An isolated sheet of ordered In₀.₇₅Ga₀.₂₅Te₀.₅Se₀.₅ (Pm) (2 layers) was studied in rVV10, where its energy of cleavage equals 0.32 J/m2.
An isolated sheet of GaSF (Pnnm) (2 layers) was studied in r2SCAN+D3(BJ), where its energy of cleavage equals 0.42 J/m2.